DFT results

With r2SCAN+DMFT on the frontier bands at 600 K, we obtain for CuB4O7 (Cmcm) (bands: r2scan, kelvin: 600) an instantaneous local moment along one axis by DMFT on the frontier bands of 1 μB.